Calculated properties

compound, symmetry, system, theory, remark, result
monoclinic HfO₂, -, "La–C defect pair (LaHf–CO), 3-coordinate O site, mean O–Hf bond length 2.08 Å, spin-only moments 2 μB (charge +1) and 1 μB (charge 0), charge 0 in a higher-lying local minimum", DFT-r2SCAN, "it has rearranged away from the named sites; one charge is never the lowest (negative U); such barriers missed their lab check, and real ones can be far lower", "classical electron capture barrier at charge +1 from the configuration coordinate diagram 0.63 eV; E_b (Marcus), electron capture, q = +1 0.33 eV"
α-Al₂O₃, R-3c, "As replacing Al (AsAl), net magnetization 0 μB (q = -2), 1 μB (q = -3)", HISS, "one charge is never the lowest (negative U); the carrier changes its orbital on the way; such barriers missed their lab check, and real ones can be far lower", "classical electron capture barrier at charge -2 from the configuration coordinate diagram 0.15 eV; E_b (Marcus), electron capture, q = -2 0.14 eV"
MgO, Fm-3m, "Hf replacing Mg (HfMg), net magnetization 0 μB (q = +2), 1 μB (q = +1)", DD-r2SCAN, "the carrier changes its orbital on the way; from an extrapolated curve; such barriers missed their lab check, and real ones can be far lower", classical electron capture barrier at charge +2 from the configuration coordinate diagram 0.07 eV
hexagonal La₂O₃, -, "Ti replacing La (TiLa), M_tot = 1 μ_B at q = 0, M_tot = 0 μ_B at q = -1, metastable state at q = 0", DFT-r2SCAN, "the spin is unsure; one vibration describes it poorly; such barriers missed their lab check, and real ones can be far lower", classical electron capture barrier at charge 0 from the configuration coordinate diagram 0.17 eV
tetragonal rutile O₂Sn, -, "Sc replacing Sn (ScSn), net magnetization 2 μB (q = +1), 1 μB (q = 0)", DFT-r2SCAN, "a lower electronic state was found; one charge would lose its carrier to a band; depends on the cell's size; such barriers missed their lab check, and real ones can be far lower", "classical thermal barrier for hole capture from the 1D configuration-coordinate model, starting charge state 0 0.33 eV; E_b (Marcus), hole capture, q = 0 0.33 eV"
α-GaN, -, "vacancy–Mn defect pair (VN–MnGa), net magnetization 4 μB (q = +3), 3 μB (q = +2)", HISS, "a lower electronic state was found; such barriers missed their lab check, and real ones can be far lower", "classical thermal barrier for hole capture from the 1D configuration-coordinate model, starting charge state +2 0.00 eV; E_b (Marcus), hole capture, q = +2 0.00 eV"
diamond-cubic Ge, Fd-3m, "S–B defect pair (SGe–BGe), net magnetization 0 μB (q = +1), 1 μB (q = 0)", HISS, "such barriers missed their lab check, and real ones can be far lower", "classical thermal barrier for hole capture from the 1D configuration-coordinate model, starting charge state 0 0.06 eV; E_b (Marcus), hole capture, q = 0 0.06 eV"
GaInO₄Zn, P2/m, "Sn–N defect pair (SnIn–NO), cation-ordered, In site with 6 O neighbours (mean 2.19 Å) and O site with 3 In + 1 Zn neighbours (mean 2.12 Å), moment 2 μB in charge state +2 and 1 μB in charge state +1, metastable configuration at charge +1", DD-r2SCAN, "one charge is never the lowest (negative U); the pair isn't bound at some charges; from an extrapolated curve; such barriers missed their lab check, and real ones can be far lower", "classical electron capture barrier at charge +2 from the configuration coordinate diagram 0.68 eV; classical thermal barrier for hole capture from the 1D configuration-coordinate model, starting charge state +1 0.00 eV"
rutile O₂Ti, P4₂/mnm, "Cr replacing Ti (CrTi), net magnetization 1 μB (q = +1), 2 μB (q = 0)", DFT-HSE06, "depends on the cell's size; the host also self-traps holes; such barriers missed their lab check, and real ones can be far lower", "classical thermal barrier for hole capture from the 1D configuration-coordinate model, starting charge state 0 0.01 eV; E_b (Marcus), hole capture, q = 0 0.02 eV"
diamond cubic Si, Fd-3m, "Zn–Zn defect pair (ZnSi–ZnSi), net magnetization 2 μB (q = 0), 1 μB (q = -1)", DD-r2SCAN, "the spin is unsure; from an extrapolated curve; such barriers missed their lab check, and real ones can be far lower", "classical thermal barrier for hole capture from the 1D configuration-coordinate model, starting charge state -1 0.36 eV"
α-quartz GeO2, P3121, "vacancy of O, net spin 1 μB at charge +1 and 0 μB at charge 0, in a metastable form at charge 0", HISS, "one charge is never the lowest (negative U); such barriers missed their lab check, and real ones can be far lower", "classical electron capture barrier at charge +1 from the configuration coordinate diagram 0.17 eV; E_b (Marcus), electron capture, q = +1 0.16 eV; classical thermal barrier for hole capture from the 1D configuration-coordinate model, starting charge state 0 2.09 eV; E_b (Marcus), hole capture, q = 0 1.52 eV"
C, Fd-3m, "H–S defect pair (Hᵢ–S_{C}), net magnetization 0 μB (q = +1), 1 μB (q = 0)", HISS, "from an extrapolated curve; such barriers missed their lab check, and real ones can be far lower", classical electron capture barrier at charge +1 from the configuration coordinate diagram 0.92 eV
4H-CSi, -, "H–P defect pair (Hᵢ–P_{C}), at the k site of the C sublattice, magnetization 1 μB (charge state +1) and 0 μB (charge state 0), metastable geometry in charge state +1", DFT-HSE06, "one charge is never the lowest (negative U); such barriers missed their lab check, and real ones can be far lower", "classical electron capture barrier at charge +1 from the configuration coordinate diagram 1.23 eV; E_b (Marcus), electron capture, q = +1 1.85 eV; classical thermal barrier for hole capture from the 1D configuration-coordinate model, starting charge state 0 0.00 eV; E_b (Marcus), hole capture, q = 0 0.01 eV"
zinc blende GaP, -, "Cu replacing Ga (CuGa), net magnetization 1 μB (q = -1), 0 μB (q = -2)", DD-r2SCAN, "from an extrapolated curve; such barriers missed their lab check, and real ones can be far lower", "classical thermal barrier for hole capture from the 1D configuration-coordinate model, starting charge state -2 1.25 eV"
monoclinic O₂Zr, P2₁/c, "Cd replacing Zr (CdZr), net magnetization 1 μB (q = -1), 0 μB (q = -2)", HISS, "one charge is never the lowest (negative U); such barriers missed their lab check, and real ones can be far lower", "classical electron capture barrier at charge -1 from the configuration coordinate diagram 1.63 eV; E_b (Marcus), electron capture, q = -1 1.90 eV"
sinoite (N₂OSi₂), -, "vanadium replacing Si, net magnetization 0 μB (q = +1), 1 μB (q = 0)", DFT-HSE06, "such barriers missed their lab check, and real ones can be far lower", "classical thermal barrier for hole capture from the 1D configuration-coordinate model, starting charge state 0 0.16 eV; E_b (Marcus), hole capture, q = 0 0.14 eV"
tetragonal O₃SrTi, -, "Ag replacing Ti (AgTi), net magnetization 1 μB (q = 0), 2 μB (q = -1)", DFT-HSE06, "one charge is never the lowest (negative U); the carrier changes its orbital on the way; depends on the cell's size; may include a distortion of the host itself; from an extrapolated curve; such barriers missed their lab check, and real ones can be far lower", "classical thermal barrier for hole capture from the 1D configuration-coordinate model, starting charge state -1 0.00 eV"
beta-Ga2O3, C2/m, "N on O's site next to interstitial H, on the O site with 3 Ga neighbours at a mean 1.87 Å, net spin 1 μB at charge +1 and 0 μB at charge 0, in a metastable form at charge 0", DD-r2SCAN, "one charge is never the lowest (negative U); such barriers missed their lab check, and real ones can be far lower", "classical electron capture barrier at charge +1 from the configuration coordinate diagram 0.17 eV; E_b (Marcus), electron capture, q = +1 0.17 eV"
HfO₄Zr, Pc, "N replacing O (NO), 2Hf+2Zr-coordinated O site (mean 2.19 Å), net spin polarization 1 μB in the 0 charge state and 0 μB in the -1 charge state, 0 state taken in its metastable configuration", DFT-HSE06, "one charge is never the lowest (negative U); the host also self-traps holes; from an extrapolated curve; such barriers missed their lab check, and real ones can be far lower", "classical thermal barrier for hole capture from the 1D configuration-coordinate model, starting charge state -1 0.04 eV"
rhombohedral LaAlO3, R-3c, "Co on Al's site, net spin 1 μB at charge +1 and 0 μB at charge 0", DFT-r2SCAN, "such barriers missed their lab check, and real ones can be far lower", "classical thermal barrier for hole capture from the 1D configuration-coordinate model, starting charge state 0 0.00 eV; E_b (Marcus), hole capture, q = 0 0.00 eV"
bixbyite In2O3, Ia-3, "Mo on In's site next to interstitial H, on the In site with 6 O neighbours at a mean 2.19 Å, net spin 1 μB at charge +3 and 2 μB at charge +2", DD-r2SCAN, "a lower electronic state was found; the pair isn't bound at some charges; the host also self-traps holes; from an extrapolated curve; such barriers missed their lab check, and real ones can be far lower", "classical thermal barrier for hole capture from the 1D configuration-coordinate model, starting charge state +2 0.39 eV"
w-AlN, -, "vacancy–Ca defect pair (VN–CaAl), net magnetization 0 μB (q = 0), 1 μB (q = -1)", DFT-r2SCAN, "the carrier changes its orbital on the way; from an extrapolated curve; such barriers missed their lab check, and real ones can be far lower", classical electron capture barrier at charge 0 from the configuration coordinate diagram 0.00 eV
CaF2, Fm-3m, "Y on Ca's site, net spin 1 μB at charge 0 and 0 μB at charge -1, in a metastable form at charge 0", DFT-r2SCAN, "one charge is never the lowest (negative U); such barriers missed their lab check, and real ones can be far lower", "classical electron capture barrier at charge 0 from the configuration coordinate diagram 0.06 eV; E_b (Marcus), electron capture, q = 0 0.06 eV"
low quartz (O₂Si), -, "C–As defect pair (CO–AsSi), net magnetization 1 μB (q = +2), 0 μB (q = +1)", DD-r2SCAN, "it has rearranged away from the named sites; the same atoms are lower as another defect; such barriers missed their lab check, and real ones can be far lower", "classical thermal barrier for hole capture from the 1D configuration-coordinate model, starting charge state +1 0.40 eV; E_b (Marcus), hole capture, q = +1 0.17 eV"
β-Si3N4, P63/m, "Al on Si's site next to Si on N's site, on the N site with 3 Si neighbours at a mean 1.73 Å, net spin 0 μB at charge 0 and 1 μB at charge -1, in a metastable form at charge -1", DFT-r2SCAN, "one charge is never the lowest (negative U); the pair isn't bound at some charges; the carrier changes its orbital on the way; from an extrapolated curve; such barriers missed their lab check, and real ones can be far lower", classical electron capture barrier at charge 0 from the configuration coordinate diagram 0.00 eV
wurtzite OZn, P6₃mc, "vacancy–N defect pair (VZn–NO), net magnetization 2 μB (q = -1), 1 μB (q = -2)", DFT-HSE06, "one charge is never the lowest (negative U); the carrier changes its orbital on the way; such barriers missed their lab check, and real ones can be far lower", "classical electron capture barrier at charge -1 from the configuration coordinate diagram 0.01 eV; E_b (Marcus), electron capture, q = -1 0.03 eV; E_b (Marcus), hole capture, q = -2 0.14 eV"
zinc-blende GaAs, F-43m, "Ga on As's site next to a vacancy of As, net spin 0 μB at charge +1 and 1 μB at charge 0, in a metastable form at charge 0", DFT-r2SCAN, "from an extrapolated curve; such barriers missed their lab check, and real ones can be far lower", classical electron capture barrier at charge +1 from the configuration coordinate diagram 0.00 eV
bixbyite O₃Y₂, -, "Sn replacing Y (SnY), Y site in a shell of 6 O, mean radius 2.28 Å, charge states 0 and -1 with net moments of 1 μB and 0 μB respectively", HISS, "one charge is never the lowest (negative U); such barriers missed their lab check, and real ones can be far lower", "classical electron capture barrier at charge 0 from the configuration coordinate diagram 0.13 eV; E_b (Marcus), electron capture, q = 0 0.08 eV"